* zinc-blende InSb (F-43m), gadolinium on the indium site, doped with 25% gadolinium: rev-vdW-DF2+U total magnetic moment per cell 7 Bohr magnetons, maximum site-projected spin moment 6.923 Bohr magnetons
* monoclinic S3SeSi2 (Cm), arsenic on the sulfur site (site 2 of 3), 1/24 substitution: TASK total magnetic moment per cell 1.003 Bohr magnetons, maximum site-projected spin moment 0.409 Bohr magnetons
* orthorhombic FeScZr2 (Pnma), tungsten on the scandium site, doped with 25% tungsten: HISS+SOC density of states within about 0.4 eV of the Fermi energy 0.651 states/eV per atom
* orthorhombic Mg2Pd3Pt (Cmmm), (010)-oriented surface, 18.2-Å-thick slab: DFT-PBEsol specific surface energy 1.50 J/m2